First-principles data

Task: estimate the transition-state theory on rev-vdW-DF2//r2SCAN+rVV10 (no better than guessing on published processes) result for the initial uptake of bis(ethylcyclopentadienyl)ruthenium after the inhibitor thiophene (100 Pa; a full layer wherever it stays) on bare Ru(0001) versus methylated amorphous SiO2 (a model of SiOCH), with 2.8 Si-CH3 and 1.4 OH per nm² (under 10 Pa of precursor) (remark: this method missed its lab check on sticking probabilities; first steps on ideal surfaces, not a film's selectivity; one patch of a glass that a learned potential made; the slab may have a lower form; this approach missed its lab check on selectivity; uptake on Ru(0001) is rough; uptake on SiOCH may be too high).
Answer: log10 of the uptake rate ratio of Ru(0001) to SiOCH at 250 °C 12.5 and log10 of the uptake rate ratio of Ru(0001) to SiOCH at 350 °C 9.8